Computed values

| Crystal | Symmetry | System | Theory | Remark | Result |
|---|---|---|---|---|---|
| TaAs | I41md | free-standing 1.24 nm diameter [100] nanowire, 24 atoms per repeat, as Ta12As12 | PBEsol on rescaled r2SCAN geometries | not checked against measurements; partly reconstructed from the ideal cut | excess energy over the bulk crystal (0 K) 0.745 eV/atom; excess energy per nominal surface area (0 K) 2.16 J/m² |
| iridium (Ir) | Fm$\bar{3}$m, no. 225 | freestanding 1.11 nm (111) film, number of atomic layers N = 5 | PBEsol on rescaled r2SCAN geometries | not checked against measurements | excess energy over the bulk crystal (0 K) 0.426 eV/atom; excess energy per nominal surface area (0 K) 2.68 J/m² |
| molybdenum phosphide (MoP) | P$\bar{6}$m2, no. 187 | free-standing [10$\bar{1}$0] NW (diameter 0.44 nm), Mo$_{3}$P$_{3}$ per period, 6 atoms in total | RPBE on rescaled r2SCAN geometries | not checked against measurements; partly reconstructed from the ideal cut | excess energy over the bulk crystal (0 K) 1.455 eV/atom; excess energy per nominal surface area (0 K) 1.77 J/m² |
| copper dialuminide (CuAl$_{2}$) | I4/mcm, no. 140 | free-standing [100] NW (diameter 0.6 nm), Al$_{8}$Cu$_{4}$ per period, 12 atoms in total | RPBE on rescaled r2SCAN geometries | not checked against measurements; partly reconstructed from the ideal cut | excess energy over the bulk crystal (0 K) 0.742 eV/atom; excess energy per nominal surface area (0 K) 1.20 J/m² |
| Co | P63/mmc | free-standing 0.49 nm thick (11-20) film, 4 atomic layers | r2SCAN on rescaled PBEsol geometries | not checked against measurements | excess energy over the bulk crystal (0 K) 0.668 eV/atom; excess energy per nominal surface area (0 K) 2.50 J/m² |
| rhodium (Rh) | Fm$\bar{3}$m, no. 225 | freestanding 0.19 nm (100) film, 1-atom-thick layer | r2SCAN meta-GGA | not checked against measurements; magnetic here, unlike the bulk, perhaps spuriously | excess energy over the bulk crystal (0 K) 2.364 eV/atom; excess energy per nominal surface area (0 K) 2.62 J/m² |
| nickel monosilicide (NiSi) | Pnma, no. 62 | free-standing [100] NW (diameter 0.77 nm), Ni$_{10}$Si$_{10}$ per period, 20 atoms in total | PBEsol on rescaled r2SCAN geometries | not checked against measurements; partly reconstructed from the ideal cut | excess energy over the bulk crystal (0 K) 0.817 eV/atom; excess energy per nominal surface area (0 K) 2.13 J/m² |
| platinum (Pt) | Fm$\bar{3}$m, no. 225 | free-standing [111] NW (diameter 0.73 nm), 19 atoms in one repeat length | RPBE on rescaled PBEsol geometries | not checked against measurements | excess energy over the bulk crystal (0 K) 0.869 eV/atom; excess energy per nominal surface area (0 K) 1.63 J/m² |
| cobalt aluminide (CoAl) | Pm$\bar{3}$m, no. 221 | free-standing [111] NW (diameter 0.64 nm), Al$_{7}$Co$_{7}$ per period, 14 atoms in total | r2SCAN on rescaled PBEsol geometries | not checked against measurements | excess energy over the bulk crystal (0 K) 1.170 eV/atom; excess energy per nominal surface area (0 K) 2.67 J/m² |
| Os | P63/mmc | free-standing 0.95 nm diameter [10-10] nanowire, 24 atoms per repeat | RPBE on rescaled r2SCAN geometries | not checked against measurements | excess energy over the bulk crystal (0 K) 1.304 eV/atom; excess energy per nominal surface area (0 K) 3.48 J/m² |
| zirconium nitride (ZrN) | Fm$\bar{3}$m, no. 225 | freestanding 1.15 nm (100) film, number of atomic layers N = 5 | PBEsol on rescaled r2SCAN geometries | not checked against measurements | excess energy over the bulk crystal (0 K) 0.206 eV/atom; excess energy per nominal surface area (0 K) 1.59 J/m² |
| tungsten disilicide (WSi$_{2}$) | I4/mmm, no. 139 | freestanding 2.97 nm (101) film, 30-atomic-layer slab, Si-terminated on both sides, unrelaxed spacing of 0.99 Å to the subsurface W layer | PBEsol on rescaled r2SCAN geometries | not checked against measurements | excess energy over the bulk crystal (0 K) 0.136 eV/atom; excess energy per nominal surface area (0 K) 2.42 J/m² |
| titanium nitride (TiN) | Fm$\bar{3}$m, no. 225 | free-standing [100] NW (diameter 0.48 nm), Ti$_{4}$N$_{4}$ per period, 8 atoms in total | PBEsol on rescaled r2SCAN geometries | not checked against measurements | excess energy over the bulk crystal (0 K) 1.068 eV/atom; excess energy per nominal surface area (0 K) 2.18 J/m² |
| titanium monosilicide (TiSi) | Pnma, no. 62 | free-standing [001] NW (diameter 0.82 nm), Ti$_{9}$Si$_{9}$ per period, 18 atoms in total | RPBE on rescaled r2SCAN geometries | not checked against measurements | excess energy over the bulk crystal (0 K) 0.780 eV/atom; excess energy per nominal surface area (0 K) 1.71 J/m² |
| TaP | I41md | free-standing 0.98 nm diameter [100] nanowire, 16 atoms per repeat, as Ta8P8 | PBEsol on rescaled r2SCAN geometries | not checked against measurements | excess energy over the bulk crystal (0 K) 1.047 eV/atom; excess energy per nominal surface area (0 K) 2.65 J/m² |
| cobalt monosilicide (CoSi) | P2$_{1}$3, no. 198 | free-standing [111] NW (diameter 0.42 nm), Co$_{5}$Si$_{5}$ per period, 10 atoms in total | r2SCAN meta-GGA | not checked against measurements; partly reconstructed from the ideal cut; magnetic here, unlike the bulk, perhaps spuriously | excess energy over the bulk crystal (0 K) 1.572 eV/atom; excess energy per nominal surface area (0 K) 2.51 J/m² |
| Al3Sc | Pm-3m | free-standing 3.03 nm thick (110) film, 21 atomic layers, both faces Al-terminated | r2SCAN meta-GGA | not checked against measurements | excess energy over the bulk crystal (0 K, surplus atoms referred to Al metal) 0.095 eV/atom; excess energy per nominal surface area (0 K, surplus atoms referred to Al metal) 1.36 J/m² |
| copper (Cu) | Fm$\bar{3}$m, no. 225 | free-standing [100] NW (diameter 1.68 nm), 69 atoms in one repeat length | PBEsol on rescaled r2SCAN geometries | not checked against measurements | excess energy over the bulk crystal (0 K) 0.330 eV/atom; excess energy per nominal surface area (0 K) 1.95 J/m² |
| tungsten carbide (WC) | P$\bar{6}$m2, no. 187 | free-standing [10$\bar{1}$0] NW (diameter 1.19 nm), W$_{27}$C$_{27}$ per period, 54 atoms in total | RPBE on rescaled r2SCAN geometries | not checked against measurements | excess energy over the bulk crystal (0 K) 0.865 eV/atom; excess energy per nominal surface area (0 K) 3.90 J/m² |
| Mo$_{3}$Al | Pm$\bar{3}$n, no. 223 | freestanding 0.19 nm (100) film, 1 atomic layer, both faces Al/Mo-terminated | PBEsol on rescaled r2SCAN geometries | not checked against measurements | excess energy over the bulk crystal (0 K, surplus atoms referred to Al metal) 2.895 eV/atom; excess energy per nominal surface area (0 K, surplus atoms referred to Al metal) 2.87 J/m² |
| titanium disilicide (TiSi$_{2}$) | Fddd, no. 70 | free-standing [001] NW (diameter 0.56 nm), bulk lattice parameters ordered a < b < c, periodic unit Ti$_{5}$Si$_{10}$ with 15 atoms | r2SCAN meta-GGA | not checked against measurements; partly reconstructed from the ideal cut; magnetic here, unlike the bulk, perhaps spuriously | excess energy over the bulk crystal (0 K) 1.063 eV/atom; excess energy per nominal surface area (0 K) 1.70 J/m² |
| PtAl | P213 | free-standing 1.5 nm diameter [110] nanowire, 84 atoms per repeat, as Al42Pt42 | PBEsol on rescaled r2SCAN geometries | not checked against measurements | excess energy over the bulk crystal (0 K) 0.511 eV/atom; excess energy per nominal surface area (0 K) 2.12 J/m² |
| MoSi2 | I4/mmm | free-standing 0.95 nm diameter [110] nanowire, 24 atoms per repeat, as Mo8Si16 | r2SCAN meta-GGA | not checked against measurements; partly reconstructed from the ideal cut; magnetic here, unlike the bulk, perhaps spuriously | excess energy over the bulk crystal (0 K) 0.844 eV/atom; excess energy per nominal surface area (0 K) 2.40 J/m² |
| tantalum nitride (TaN) | P$\bar{6}$m2, no. 187 | free-standing [10$\bar{1}$0] NW (diameter 0.99 nm), Ta$_{18}$N$_{18}$ per period, 36 atoms in total | r2SCAN meta-GGA | not checked against measurements; magnetic here, unlike the bulk, perhaps spuriously | excess energy over the bulk crystal (0 K) 0.967 eV/atom; excess energy per nominal surface area (0 K) 3.54 J/m² |
| niobium (Nb) | Im$\bar{3}$m, no. 229 | freestanding 0.23 nm (110) film, 1-atom-thick layer | r2SCAN meta-GGA | not checked against measurements | excess energy over the bulk crystal (0 K) 2.669 eV/atom; excess energy per nominal surface area (0 K) 2.74 J/m² |
| IrAl | Pm$\bar{3}$m, no. 221 | free-standing [100] NW (diameter 0.59 nm), Al$_{3}$Ir$_{3}$ per period, 6 atoms in total | r2SCAN meta-GGA | not checked against measurements; magnetic here, unlike the bulk, perhaps spuriously | excess energy over the bulk crystal (0 K) 1.590 eV/atom; excess energy per nominal surface area (0 K) 2.78 J/m² |
| Al | Fm-3m | free-standing 0.76 nm diameter [110] nanowire, 8 atoms per repeat | PBEsol on rescaled r2SCAN geometries | not checked against measurements | excess energy over the bulk crystal (0 K) 0.616 eV/atom; excess energy per nominal surface area (0 K) 1.16 J/m² |
| niobium phosphide (NbP) | I4$_{1}$md, no. 109 | freestanding 0.44 nm (112) film, Nb-terminated upper face, dissimilar lower face, 4 atomic layers | PBEsol on rescaled r2SCAN geometries | not checked against measurements | excess energy over the bulk crystal (0 K) 0.971 eV/atom; excess energy per nominal surface area (0 K) 2.15 J/m² |
| nickel monoaluminide (NiAl) | Pm$\bar{3}$m, no. 221 | freestanding 1.21 nm (110) film, number of atomic layers N = 6 | r2SCAN meta-GGA | not checked against measurements | excess energy over the bulk crystal (0 K) 0.215 eV/atom; excess energy per nominal surface area (0 K) 1.78 J/m² |
| silver (Ag) | Fm$\bar{3}$m, no. 225 | freestanding 0.24 nm (111) film, 1-atom-thick layer | RPBE on rescaled r2SCAN geometries | not checked against measurements | excess energy over the bulk crystal (0 K) 0.393 eV/atom; excess energy per nominal surface area (0 K) 0.41 J/m² |
| tantalum (Ta) | Im$\bar{3}$m, no. 229 | freestanding 0.5 nm (100) film, number of atomic layers N = 3 | PBEsol on rescaled r2SCAN geometries | not checked against measurements | excess energy over the bulk crystal (0 K) 1.226 eV/atom; excess energy per nominal surface area (0 K) 2.73 J/m² |
| ruthenium (Ru) | P6$_{3}$/mmc, no. 194 | freestanding 1.41 nm (10$\bar{1}$0) film, 12-atomic-layer slab, Ru-terminated on both sides with an unrelaxed first interlayer spacing of 0.78 Å | RPBE on rescaled r2SCAN geometries | not checked against measurements | excess energy over the bulk crystal (0 K) 0.337 eV/atom; excess energy per nominal surface area (0 K) 2.75 J/m² |